Task: estimate the DFT-PBEsol result for Hg substituting for Al in Pt2PdAl [P4/mbm] (1 in 8).
Answer: electronic DOS in a window of about ±0.4 eV centered on the Fermi energy 0.602 states/eV per atom

Task: estimate the DFT-PBEsol result for Y$_4$Ga$_3$Au [#8] (remark: doubtful: the cell and its end members may not have kept one structure).
Answer: formation energy referenced to the Cmcm phases of YGa and YAu 34.25 meV per atom

Task: estimate the r2SCAN+SOC result for Y2PdIn8 [P4/mmm].
Answer: electronic DOS in a window of about ±0.4 eV centered on the Fermi energy 0.343 states/eV per atom

Q: What does WC give for a titanium substitutional on scandium in ScRhGe [#62] (1 in 8) (remark: doubtful: it includes the strain energy of another functional's geometry)?
A: The substitution energy is 0.83 eV.

Task: estimate the HSE06+D3(BJ) result for a tantalum substitutional on hafnium (13-fold site) in Hf$_3$Te$_2$ [#139] (1 in 15).
Answer: substitution energy 0.96 eV

Task: estimate the WC result for Ge$_6$Si$_9$Sb [#1] (close pair).
Answer: calculated gap between the highest occupied and lowest unoccupied levels 0.000 eV

Task: estimate the DFT (r2SCAN) result for Ti$_2$Ag$_3$ [#139].
Answer: atomic volume 17.2 Å³/atom

Q: What does DFT (LDA) give for the (100) facet of SrPdNiSb$_2$ [#129] (9.0 Å film)?
A: The vacuum work function is 3.84 eV.